optB88-vdW//rev-vdW-DF2 predicts that the reaction Co(acac)2* → Co(acac)* + acac* on Al/Co-terminated CoAl(110) precovered with 5.0 CH3 per nm² (1.6 nm² cell, acac: acetylacetonate) (remark: the same calculation in rev-vdW-DF2 missed its lab check on clean surfaces' barriers; the layer rearranges into a higher form than its reference, and a lower one may exist; the clean surface was searched harder than the layer; getting through the layer probably has a higher barrier; only an estimate, as no saddle converged; it binds differently on the clean surface) has an energy of the transition state less that on the clean surface, both relative to the gas of 0.64 eV.
RPBE//rev-vdW-DF2 predicts that the reaction SiH3Cl* → SiH2Cl* + H* on Si-terminated PtSi(011) (axes b < a < c) precovered with 3.8 CH3 per nm² (lateral cell area: 1.58 nm²) (remark: it binds differently on the clean surface) has an energy of the transition state less that on the clean surface, both relative to the gas of -0.16 eV.
RPBE//rev-vdW-DF2 predicts that the reaction Cu(hfac)(vtms)* → Cu(hfac)* + vtms* on Al-terminated θ-CuAl2(001) precovered with 21.9 Cu per nm² (1.83 nm² cell, hfac: hexafluoroacetylacetonate, vtms: vinyltrimethylsilane, SiC5H12) (remark: the surface itself rearranges; counts from the reactant's rearranged layer; the layer is metastable; it binds differently on the clean surface; the clean surface's value is doubtful) has an energy of the transition state less that on the clean surface, both relative to the gas of 1.00 eV.
optB88-vdW//rev-vdW-DF2 predicts that HI* dissociation into H* and I* on CH₂CHCHCH₂-covered Ru(0001) (CH₂CHCHCH₂ coverage 2.0 nm⁻²) (lateral cell area: 1.02 nm²) (remark: the same calculation in rev-vdW-DF2 missed its lab check on clean surfaces' barriers; the clean surface's value is doubtful) has an energy of the transition state less that on the clean surface, both relative to the gas of 0.25 eV.
rev-vdW-DF2 predicts that *N₂H₄ → *NH₂NH + *H on (CH₃)₃CN*-precovered Mo(321), 3.0 (CH₃)₃CN* nm⁻² (lateral cell area: 1.67 nm²) (remark: this method missed its lab check on clean surfaces' barriers; the layer has a lower arrangement that the search missed; the search may have missed a lower arrangement of the layer; the clean surface's cell may differ in width) has an energy of the transition state less that on the clean surface, both relative to the gas of 0.23 eV.
rev-vdW-DF2 gives the reaction HF* → F* + H* on Si-terminated TaSi2(10-12) precovered with 19.6 F per nm² (1.53 nm² cell) (remark: this method missed its lab check on clean surfaces' barriers; the layer has a lower arrangement that the search missed; the surface itself rearranges; counts from the reactant's rearranged layer; the top may be too high, as its layer is in a higher form than the reactant's; may include a further rebuilding of the surface; a lower path, on which other bonds change too, may exist; it binds differently on the clean surface) an energy of the transition state less that on the clean surface, both relative to the gas of 1.64 eV.
rev-vdW-DF2 gives the reaction SiH2Cl2* → SiH2Cl* + Cl* on Si-terminated CoSi2(111) precovered with 3.4 (EtCp) per nm² (1.49 nm² cell) (remark: this method missed its lab check on clean surfaces' barriers; the layer has a lower arrangement that the search missed; the clean surface was searched harder than the layer; only an estimate, as no saddle converged; the clean surface's cell may differ in width) an energy of the transition state less that on the clean surface, both relative to the gas of 1.31 eV.
r2SCAN+rVV10//rev-vdW-DF2 gives Ni(CH₂CHCH₂)₂* → Ni(CH₂CHCH₂)(CH₂CHCH)* + H* on Cl-precovered, Si-terminated NiSi₂(111) (7.8 Cl/nm²) (lateral cell area: 1.15 nm²) (remark: the same calculation in rev-vdW-DF2 missed its lab check on clean surfaces' barriers; the surface itself rearranges; the layer rearranges into a higher form than its reference, and a lower one may exist; it binds differently on the clean surface) an energy of the transition state less that on the clean surface, both relative to the gas of 3.40 eV.
r2SCAN+rVV10//rev-vdW-DF2 gives the reaction Ir(Me-amd)(CO)2* → Ir(CO)2* + Me-amd* on Ir(111) precovered with 11.2 Al per nm² (1.61 nm² cell, Me-amd: N,N'-dimethylacetamidinate) (remark: the same calculation in rev-vdW-DF2 missed its lab check on clean surfaces' barriers; the surface itself rearranges; the search may have missed a lower arrangement of the layer; it binds differently on the clean surface) an energy of the transition state less that on the clean surface, both relative to the gas of -0.79 eV.
r2SCAN+rVV10//rev-vdW-DF2 gives SiH₄* dissociation into SiH₃* and H* on the Si-terminated (112) surface of tetragonal WSi₂ with 6.4 preadsorbed Br atoms per nm² (lateral cell area: 1.24 nm²) (remark: the same calculation in rev-vdW-DF2 missed its lab check on clean surfaces' barriers; the layer has a lower arrangement that the search missed; the surface itself rearranges; it binds differently on the clean surface) an energy of the transition state less that on the clean surface, both relative to the gas of 0.44 eV.
r2SCAN+rVV10//rev-vdW-DF2 predicts that the reaction Ni(iPr-dad)2* → Ni(CH3CH(CH3)NCHCHNC(CH3)CH3)(iPr-dad)* + H* on Ni/Si-terminated NiSi(111) precovered with 3.9 Cl per nm² (1.54 nm² cell, iPr-dad: 1,4-diisopropyl-1,4-diazabutadiene) (remark: the same calculation in rev-vdW-DF2 missed its lab check on clean surfaces' barriers; the layer rearranges into a higher form than its reference, and a lower one may exist; the search may have missed a lower arrangement of the layer; it binds differently on the clean surface) has an energy of the transition state less that on the clean surface, both relative to the gas of 0.64 eV.
rev-vdW-DF2 gives the reaction NiCp(NO)* → Ni(cyclo[CCHCHCHCH])(NO)* + H* on Ni-terminated δ-Ni2Si(100) (axes b < a < c) precovered with 4.8 I per nm² (1.05 nm² cell) (remark: this method missed its lab check on clean surfaces' barriers; it binds differently on the clean surface) an energy of the transition state less that on the clean surface, both relative to the gas of 1.78 eV.
optB88-vdW//rev-vdW-DF2 predicts that the reaction SiH3N(CH3)2* → N(CH3)2* + SiH3* on Si-terminated Mo3Si(110) precovered with 8.9 Si per nm² (1.35 nm² cell) (remark: the same calculation in rev-vdW-DF2 missed its lab check on clean surfaces' barriers; it binds differently on the clean surface) has an energy of the transition state less that on the clean surface, both relative to the gas of -0.17 eV.
optB88-vdW//rev-vdW-DF2 predicts that the reaction HF* → F* + H* on Si-terminated MnP-type RhSi(011) (axes b < a < c) precovered with 17.7 F per nm² (lateral cell area: 1.58 nm²) (remark: the same calculation in rev-vdW-DF2 missed its lab check on clean surfaces' barriers; the layer has a lower arrangement that the search missed; the surface itself rearranges; the layer rearranges into a lower form than its reference; may include a further rebuilding of the surface; the clean surface was searched harder than the layer; only an estimate, as no saddle converged; a reactant or product has no intact minimum) has an energy of the transition state less that on the clean surface, both relative to the gas of 1.09 eV.
optB88-vdW//rev-vdW-DF2 gives the reaction Rh(EtCp)(CO)2* → Rh(EtCp)(CO)* + CO* on Rh(111) precovered with 1.3 (EtCp) per nm² (lateral cell area: 1.57 nm²) (remark: the same calculation in rev-vdW-DF2 missed its lab check on clean surfaces' barriers; the clean surface's value is doubtful) an energy of the transition state less that on the clean surface, both relative to the gas of -0.13 eV.
optB88-vdW//rev-vdW-DF2 gives the fragmentation of adsorbed MoBr₄ into adsorbed MoBr₃ and one bromine adatom on the Si-terminated (112) face of tetragonal MoSi₂ with silicon predeposited at an areal density of 16.9 atoms/nm² (lateral cell area: 1.24 nm²) (remark: the same calculation in rev-vdW-DF2 missed its lab check on clean surfaces' barriers; the layer has a lower arrangement that the search missed; the saddle has no imaginary mode on a rigid slab; the surface itself rearranges; counts from the reactant's rearranged layer; the clean surface's value is doubtful) an energy of the transition state less that on the clean surface, both relative to the gas of -0.03 eV.
rev-vdW-DF2 gives the reaction Ta(CH3)3Cl* → Ta(CH3)2Cl* + CH3* on Al-terminated Al3Ta(110) precovered with 2.9 C2H5 per nm² (1.4 nm² cell) (remark: this method missed its lab check on clean surfaces' barriers; the saddle has no imaginary mode on a rigid slab; the clean surface was searched harder than the layer) an energy of the transition state less that on the clean surface, both relative to the gas of 0.57 eV.
r2SCAN+rVV10//rev-vdW-DF2 gives the Si₂Cl₆* → SiCl₂SiCl₃* + Cl* step on IrSi(011) with Si termination, axes b < a < c, and 5.1 F per nm² preadsorbed (lateral cell area: 1.57 nm²) (remark: the same calculation in rev-vdW-DF2 missed its lab check on clean surfaces' barriers; the saddle has no imaginary mode on a rigid slab; it binds differently on the clean surface) an energy of the transition state less that on the clean surface, both relative to the gas of 0.72 eV.
rev-vdW-DF2 gives the reaction Ru(CO)4* → Ru(CO)3* + CO* on Ru/Si-terminated CsCl-type RuSi(110) precovered with 4.1 CO per nm² (lateral cell area: 0.97 nm²) (remark: this method missed its lab check on clean surfaces' barriers; the barrier may be too high, as the path starts above the reactants' lowest state; the saddle has no imaginary mode on a rigid slab; the clean surface's value is doubtful) an energy of the transition state less that on the clean surface, both relative to the gas of 0.20 eV.
r2SCAN+rVV10//rev-vdW-DF2 gives the reaction Sc(MeCp)3* → Sc(MeCp)2* + (MeCp)* on Al/Sc-terminated Al3Sc(111) precovered with 3.4 C2H5 per nm² (lateral cell area: 2.03 nm²) (remark: the same calculation in rev-vdW-DF2 missed its lab check on clean surfaces' barriers; the barrier may be too high, as the path starts above the reactants' lowest state; only an estimate, as no saddle converged; the clean surface's value is doubtful) an energy of the transition state less that on the clean surface, both relative to the gas of 1.44 eV.
rev-vdW-DF2 gives the reaction Al(CH3)2Cl* → Al(CH3)2* + Cl* on Al-terminated RuAl(100) precovered with 1.9 dmbd per nm² (1.61 nm² cell, dmbd: 2,3-dimethylbutadiene) (remark: this method missed its lab check on clean surfaces' barriers; the barrier may be too high, as the path starts above the reactants' lowest state; the saddle has no imaginary mode on a rigid slab; the clean surface's cell may differ in width) an energy of the transition state less that on the clean surface, both relative to the gas of 0.42 eV.
RPBE//rev-vdW-DF2 gives the elementary step SiH₂I₂* → SiH₂I* + I* over Co/Si-terminated CoSi(100) with 20.5 Co adatoms per nm² (lateral cell area: 1.17 nm²) (remark: it binds differently on the clean surface; further bonds break past the saddle) an energy of the transition state less that on the clean surface, both relative to the gas of 1.18 eV.
RPBE//rev-vdW-DF2 gives AlH(CH₃)₂* → AlH(CH₃)* + CH₃* on I-precovered, Al-terminated Al₃Ti(110) (6.4 I/nm²) (lateral cell area: 1.4 nm²) (remark: the layer has a lower arrangement that the search missed; the surface itself rearranges; counts from the reactant's rearranged layer; it binds differently on the clean surface; the clean surface's value is doubtful) an energy of the transition state less that on the clean surface, both relative to the gas of 1.61 eV.
optB88-vdW//rev-vdW-DF2 predicts that RhCl₃* → RhCl₂* + Cl* on H-precovered Al/Rh-terminated RhAl(110) (11.9 H/nm²) (lateral cell area: 1.01 nm²) (remark: the same calculation in rev-vdW-DF2 missed its lab check on clean surfaces' barriers) has an energy of the transition state less that on the clean surface, both relative to the gas of 0.42 eV.